## Sc2HfTe4 (C2/m)
r²SCAN+rVV10 results
states at the Fermi level per eV per atom of its element (Sc 3d): 0.41
states at the Fermi level per eV per atom of its element (Hf 5d): 0.51
states at the Fermi level per eV per atom of its element (Te 5s): 0.001
states at the Fermi level per eV per atom of its element (Te 5p): 0.042

## hexagonal Sr₃Al₄Ge₂ (P-62m, No. 189)
r2SCAN results
states at the Fermi level per eV per atom of its element (Sr 4d): 0.28
states at the Fermi level per eV per atom of its element (Al 3p): 0.29
states at the Fermi level per eV per atom of its element (Ge 4s): 0.043
states at the Fermi level per eV per atom of its element (Ge 4p): 0.32

## tetragonal Pd₁₂AlSb₃ (P4/mmm, No. 123)
r2SCAN results
states at the Fermi level per eV per atom of its element (Pd 4d): 0.34
states at the Fermi level per eV per atom of its element (Al 3p): 0.16
states at the Fermi level per eV per atom of its element (Sb 5s): 0.046
states at the Fermi level per eV per atom of its element (Sb 5p): 0.68

## monoclinic SrPt₂GaSn (P2₁/m, No. 11)
r2SCAN results
states at the Fermi level per eV per atom of its element (Sr 4d): 0.53
states at the Fermi level per eV per atom of its element (Pt 5d): 0.31
states at the Fermi level per eV per atom of its element (Ga 4s): 0.045
states at the Fermi level per eV per atom of its element (Ga 4p): 0.70
states at the Fermi level per eV per atom of its element (Sn 5s): 0.082
states at the Fermi level per eV per atom of its element (Sn 5p): 0.53

## hexagonal Ho₆MnTe₂ (P-62m, No. 189)
r²SCAN+rVV10 results
states at the Fermi level per eV per atom of its element (Ho 5d): 0.58
states at the Fermi level per eV per atom of its element (Mn 3d): 0.26
states at the Fermi level per eV per atom of its element (Te 5s): 0.005
states at the Fermi level per eV per atom of its element (Te 5p): 0.037

## tetragonal InGaBi (I4mm, No. 107)
r²SCAN+rVV10 results
states at the Fermi level per eV per atom of its element (In 5s): 0.13
states at the Fermi level per eV per atom of its element (In 5p): 0.29
states at the Fermi level per eV per atom of its element (Ga 4s): 0.11
states at the Fermi level per eV per atom of its element (Ga 4p): 0.29
states at the Fermi level per eV per atom of its element (Bi 6s): 0.045
states at the Fermi level per eV per atom of its element (Bi 6p): 0.55

## hexagonal FeV₄S₈ (P6₃/mmc, No. 194)
r2SCAN results
states at the Fermi level per eV per atom of its element (Fe 3d): 0.13
states at the Fermi level per eV per atom of its element (V 3d): 0.24
states at the Fermi level per eV per atom of its element (S 3p): 0.023

## cubic BaSrBiMgO₆ (F-43m, No. 216)
r2SCAN results
states at the Fermi level per eV per atom of its element (Ba 5d): 0.030
states at the Fermi level per eV per atom of its element (Sr 4d): 0.044
states at the Fermi level per eV per atom of its element (Bi 6s): 0.00
states at the Fermi level per eV per atom of its element (Bi 6p): 0.012
states at the Fermi level per eV per atom of its element (O 2p): 0.80